Calculated properties

With r2SCAN+rVV10, we obtain for Ge5As2Te8 (#12) a V_zz(As) of -3.29 ×10²¹ V/m², an As-site field-gradient asymmetry parameter of 0.67, a modulus of the arsenic nuclear quadrupole coupling e²Qq/h of 24.7 MHz and a highest-frequency As NQR line of 13.2 MHz. Calculations on Ba2La2CoTe2O12 (#148) with r2SCAN+U yield a V_zz(Te) of 4.14 ×10²¹ V/m² and a Te-site field-gradient asymmetry parameter of 0.02. With r²SCAN, we obtain for YCuSn (Pnma) a V_zz(Sn) of 6.00 ×10²¹ V/m² and a Sn-site field-gradient asymmetry parameter of 0.26. With r²SCAN, we obtain for IrInGe (#129) a V_zz(In) of -2.12 ×10²¹ V/m², an In-site field-gradient asymmetry parameter of 0.00, a modulus of the indium nuclear quadrupole coupling e²Qq/h of 39.6 MHz, a highest-frequency In NQR line of 6.59 MHz, a V_zz(Ge) of 2.20 ×10²¹ V/m² and a Ge-site field-gradient asymmetry parameter of 0.00. With r²SCAN, we obtain for Ca2Zn3Ga4Sn (#115) a V_zz(Ca) of 1.14 ×10²¹ V/m², a Ca-site field-gradient asymmetry parameter of 0.46, a modulus of the calcium nuclear quadrupole coupling e²Qq/h of 1.13 MHz, a highest-frequency Ca NQR line of 0.236 MHz, a V_zz(Sn) of -7.35 ×10²¹ V/m² and a Sn-site field-gradient asymmetry parameter of 0.00. Calculations on Sr3Cr2O8 (C2) with r2SCAN+U yield a V_zz(Cr) of 7.95 ×10²¹ V/m², a Cr-site field-gradient asymmetry parameter of 0.61, a modulus of the chromium nuclear quadrupole coupling e²Qq/h of 28.8 MHz and a highest-frequency Cr NQR line of 15.3 MHz. With r²SCAN, we obtain for Ba3SrGa3 (#194) a V_zz(Sr) of 2.71 ×10²¹ V/m², a Sr-site field-gradient asymmetry parameter of 0.00, a modulus of the strontium nuclear quadrupole coupling e²Qq/h of 20.0 MHz and a highest-frequency Sr NQR line of 3.34 MHz. With r²SCAN, we obtain for Mg5Ir2Cu (#55) a V_zz(Cu) of 3.10 ×10²¹ V/m², a Cu-site field-gradient asymmetry parameter of 0.16, a modulus of the copper nuclear quadrupole coupling e²Qq/h of 16.5 MHz and a highest-frequency Cu NQR line of 8.27 MHz. Calculations on thallium pyrophosphate (Tl4P2O7) (#15) with r²SCAN yield a V_zz(P) of 6.22 ×10²¹ V/m² and a P-site field-gradient asymmetry parameter of 0.19. Calculations on Cu3CoCl2F6 (#12) with r2SCAN+U yield a V_zz(Co) of -8.00 ×10²¹ V/m², a Co-site field-gradient asymmetry parameter of 0.97, a modulus of the cobalt nuclear quadrupole coupling e²Qq/h of 81.2 MHz, a highest-frequency Co NQR line of 15.7 MHz, a V_zz(Cl) of -13.4 ×10²¹ V/m² and a Cl-site field-gradient asymmetry parameter of 0.35. With r²SCAN, we obtain for CoZn15 (#187) a V_zz(Co) of 0.18 ×10²¹ V/m², a Co-site field-gradient asymmetry parameter of 0.00, a modulus of the cobalt nuclear quadrupole coupling e²Qq/h of 1.85 MHz and a highest-frequency Co NQR line of 0.397 MHz. With r2SCAN+rVV10, we obtain for Cs2Ce2SnSe6 (#12) a V_zz(Cs) of -10.3 ×10²¹ V/m², a Cs-site field-gradient asymmetry parameter of 0.23, a modulus of the cesium nuclear quadrupole coupling e²Qq/h of 0.851 MHz, a highest-frequency Cs NQR line of 0.181 MHz, a V_zz(Sn) of -1.47 ×10²¹ V/m² and a Sn-site field-gradient asymmetry parameter of 0.35.